First-principles data

Formula	Symmetry	Case	Method	Remark	CBM effective mass [mₑ]	expt.
LaBi2O4Cl	P4/mmm	+0.75% shear strain between [110] and [001]	PBEsol	-	0.27	-
ordered Na3OBr0.5I0.5	P4/mmm	-	r2SCAN	-	0.32	-
matlockite-type BaFI	P4/nmm	+1.6% uniaxial strain along [100]	mBJ	-	0.53	-
ordered MoS0.5SeTe0.5	Cm	-1.2% uniaxial strain along [001]	PBE+D3(BJ)	doubtful	0.54	-
Al3P2As	Pmm2	+1.2% shear strain between [001] and [100]	r2SCAN	-	0.31	-
ScAl3N4	P3m1	at 4 GPa	LDA	-	0.90	-
YNbO4 (yttrium niobate)	Cmmm	-	rSCAN	-	0.86	-
ScBa2NbO6	P4/mmm	-	PBE	doubtful	0.45	-
LiOH (lithium hydroxide)	P4/nmm	+1% biaxial strain in the (001) plane	rev-vdW-DF2	-	0.67	-
SnWO5	Pm	+4.5% shear strain between [001] and [010]	PBEsol	doubtful: the cells may differ in a second way, such as a distortion that only some of them made, so their differences needn't come from the stated change	0.55	-
Sn3SiO8	Cmmm	at 20 GPa	r2SCAN	-	0.29	-
ordered Ba0.5Sr0.5TiO3	I4mm	+1.5% uniaxial strain along [100]	GLLB-SC	-	0.79	-
Ca4ZnO5	I4/m	-	revPBE	-	0.40	-
HfZr3O8	P-4m2	-	PBEsol	-	0.83	-
CaCo2Se4	Fd-3m	-	TASK	-	0.62	-
cubic ZrO2	Fm-3m	-	LDA	-	0.73	-
GaAlN2	P3m1	-1.5% uniaxial strain along [0001]	PBE	-	0.24	-
TaNbO5	P21/m	+1.6% biaxial strain in the (001) plane	PBE	-	0.72	-
Zn3SiO5	P4/nmm	+1% biaxial strain in the (001) plane, other dimensions held	PBE	-	0.27	-
Cd5MgS5Se	P31m	-	PBEsol+D3(BJ)	-	0.13	-
ordered HfSn0.5Ge0.5O4	Cmmm	+0.5% biaxial strain in the (001) plane	PBEsol	-	0.33	-
Li3AgC2O6	C2/m	at 12 GPa	PBE	doubtful	1.05	-
InGaZnO4 (IGZO)	R3m	-3.6% uniaxial strain along [0001], other dimensions held	PBEsol	doubtful: the differences between the cells may be largely numerical noise or rounding	0.20	unstrained InGaZnO4 (amorphous): electron mass = 0.34 m_e
ordered Mg0.5Zn0.5O	Pm	+0.75% shear strain between [001] and [010]	GLLB-SC	-	0.34	-